Simulation summary

hexagonal NbWSe4 [P-6m2] | PBE+D3(BJ) | volume per atom 20.4 Å^3/atom
orthorhombic SnZr2HfO8 [Amm2] | GGA-PBE | volume per atom 11.6 Å^3/atom
orthorhombic Ge2SSe [Amm2] | r2SCAN+rVV10 | hole conductivity effective mass (directional harmonic mean) 0.120 mₑ
hexagonal FeCo [P-6m2], under uniaxial strain of +1% in the [0001] direction | GGA-PBE (remark: doubtful) | DOS within ~0.2 eV of E_F 1.870 states/eV per atom | Fermi velocity averaged over the Fermi surface 2.424 10⁵ m/s | strain energy E_s 1.527 meV/atom | uniaxial tensile stress (negative in compression) 4.625 GPa
hexagonal Os3LaSi2 [P6/mmm], under uniaxial strain of +2% in the [11-20] direction | r²SCAN (remark: doubtful) | DOS within ~0.2 eV of E_F 0.803 states/eV per atom
monoclinic AlSe [C2/m] | PET-MAD-S 1.6+D3(BJ) (machine-learned potential) | frequency of the lowest Γ-point optical mode (negative values denote imaginary frequencies) 112.8 cm^-1
tetragonal ZrSnSe4 [I-4], at the lattice parameters of SnGeSe4 | r²SCAN | nearest-neighbor distance averaged over all atoms 2.537 Å | mean distance between the zirconium site and the 4 closest atoms 2.543 Å
La2Ag4ZnGa [R-3m] | PET-OMAD-S (machine-learned potential) | enthalpy of formation -0.17 eV/atom